Calculated properties

* β-Si3N4, C_N-P_Si complex, S = 1/2 center of charge -1 and roughly Cs symmetry, on the N site coordinated by 3 Si at 1.74 Å on average: DFT-HSE06 (remark: this charge is never the stable one) net spin on all the C atoms 0.02 electrons, net spin on all the N atoms 0.42 electrons, net spin on all the P atoms 0.40 electrons, net spin on all the Si atoms 0.16 electrons
* gas-phase ion-pair formation e⁻ + MeOH → CH3⁺ + OH⁻ + e⁻, parent molecule: methanol: B2GP-PLYP-D3(BJ)//ωB97X-D3(BJ) (remark: not checked against measurements) thermochemical threshold energy at 0 K 11.83 eV
* amorphous oxide with a metal composition of In:Ga:Zn = 2:3:1, Ga atom (bonded to 4 O and 1 H; to 4 O without the defect; 1.75 Å from the defect) at an O vacancy holding one H (charge -1; as H on metal; the missing O was bonded to 1 In and 2 Ga; nearest metals Ga at 1.6 Å, Ga at 2.2 Å, In at 2.5 Å, Ga at 2.7 Å and Ga at 3.5 Å): HSE06 on r²SCAN geometries (remark: such values missed their lab check; a learned potential made the glass; it may ionize in a larger cell; metals trap two of the electrons, and in HSE06 such forms are almost never as stable as charge +1) quadrupole coupling C_Q of ⁷¹Ga -15.6 MHz
* gaseous Ir(C2H4)2⁺, singlet, cation of: bis(ethylene)iridium: ωB97X-D3(BJ) (remark: a ground state's spin is unsure; the ion may have a lower form) Ir-C distance (center to ligand) 2.046 Å, C2H4-Ir-C2H4 angle 101 degrees
* Cu4Hf3Si4 (space group #71), r²SCAN geometry, a < b < c setting: DFT-r2SCAN ballistic conductance per area (across the (001) plane) 0.399 ×10¹⁵ S/m², ballistic conductance per area (across the (100) plane) 0.376 ×10¹⁵ S/m², ballistic conductance per area (across the (010) plane) 0.511 ×10¹⁵ S/m², ballistic conductance per area (across the (110) plane) 0.415 ×10¹⁵ S/m², ballistic conductance per area (across the (101) plane) 0.373 ×10¹⁵ S/m², ballistic conductance per area (across the (011) plane) 0.489 ×10¹⁵ S/m²
* Pca2₁ Hf0.5Zr0.5O2 with 9.38% Mn on cation sites, compensated by vacancies on 4.69% of O sites, zero stress, single Zr15Hf14Mn3O61 SQS, single domain, axis 1 ∥ long axis, axis 3 ∥ P (fluorite reference): DFT (LDA) (remark: not checked against measurements; the gap is narrow, which makes responses unsure) elastic constant C11 336 GPa, elastic constant C22 363 GPa, elastic constant C33 357 GPa, elastic constant C23 128 GPa, elastic constant C13 122 GPa, elastic constant C12 151 GPa
* amorphous form of Ga2O3, Ga atom (with a share of the trapped electrons; neighbours O at 1.86, 1.93 and 2.11 Å; H at 2.04 Å; nearest metal Ga at 2.44 Å; 1.5 Å from the defect) at an O vacancy holding one H (charge -1; as H on metal; the missing O was bonded to 3 Ga; nearest metals Ga at 1.5 Å, Ga at 1.7 Å, Ga at 2.2 Å, Ga at 2.9 Å and Ga at 3.4 Å): DFT-r2SCAN (remark: such values missed their lab check; a learned potential made the glass; metals trap two of the electrons, and in HSE06 such forms are almost never as stable as charge +1; includes a lasting rearrangement of the glass) quadrupole coupling C_Q of ⁷¹Ga -39.0 MHz, field-gradient asymmetry η 0.58
* low-density non-crystalline InGaZnO4 (mass density 5.53 g/cm³), Zn atom (neighbours O at 1.89, 1.89 and 1.91 Å; nearest metal Ga at 2.99 Å; 2.59 Å from the defect) at an O vacancy (charge +2; the missing O was bonded to 2 In and 1 Zn; nearest metals In at 2.2 Å, In at 2.4 Å, Zn at 2.6 Å, Zn at 3.7 Å and Zn at 3.7 Å): HSE06 on r²SCAN geometries (remark: such values missed their lab check; a learned potential made the glass) quadrupole coupling C_Q of ⁶⁷Zn 54.3 MHz, field-gradient asymmetry η 0.03